{"formula": "bare Pt(111) versus amorphous HfO2 with 6.7 OH per nm²", "case": "initial uptake of tetrakis(tert-butoxo)hafnium with no inhibitor, precursor at 10 Pa", "xc": "transition-state theory on r2SCAN+rVV10 (no better than guessing on published processes)", "remark": "this method missed its lab check on sticking probabilities; first steps on ideal surfaces, not a film's selectivity; one patch of a glass that a learned potential made; this approach missed its lab check on selectivity; uptake on Pt(111) may be too high", "log10 of the uptake rate ratio of Pt(111) to HfO2 at 150 °C": 0.0, "log10 of the uptake rate ratio of Pt(111) to HfO2 at 250 °C": 0.0, "log10 of the uptake rate ratio of Pt(111) to HfO2 at 350 °C": 0.0}